B<sub>2</sub>C [P4/mbm, No. 127] was studied in HSE06 hybrid DFT, where its magnetization M equals 0.00 μB per atom. Within r²SCAN+rVV10, RbTl5O3 [P31m] is found to have a ΔH<sub>f</sub> of -0.83 eV atom⁻¹. Cs2AgNbSe4 [Fddd] was studied in r²SCAN+rVV10, where its shear modulus G equals 7 GPa and its E equals 18 GPa. NiTeF<sub>6</sub> [R-3, No. 148] was studied in r²SCAN+U, where its ρ equals 4.46 g cm⁻³ and its decomposition energy ΔE<sub>d</sub> (compound minus competing phases) equals 108 meV atom⁻¹. Lu<sub>2</sub>Ni<sub>2</sub>Pb [Cmmm, No. 65] was studied in r2SCAN meta-GGA, where its ρ equals 11.44 g cm⁻³, its decomposition energy ΔE<sub>d</sub> (compound minus competing phases) equals -28 meV atom⁻¹, its cohesion energy equals 4.68 eV atom⁻¹ and its total DOS at the Fermi energy equals 0.53 per eV per atom. CaI<sub>2</sub>O<sub>8</sub> [P2, No. 3] was studied in r2SCAN meta-GGA, where its ρ equals 4.45 g cm⁻³, its decomposition energy ΔE<sub>d</sub> (compound minus competing phases) equals 168 meV atom⁻¹ and its cohesion energy equals 3.24 eV atom⁻¹. Within r²SCAN+U, Rb<sub>3</sub>K<sub>3</sub>Fe<sub>2</sub>F<sub>12</sub> [Ia-3d, No. 230] (remark: the magnetic order is undecided) is found to have a magnetization M of 0.50 μB per atom. Zr<sub>2</sub>Al [P-62m, No. 189] was studied in r2SCAN meta-GGA, where its calculated band gap equals 0.00 eV. In experiments on Zr2Al (phase not stated), the band gap is 0 eV (metallic, no gap).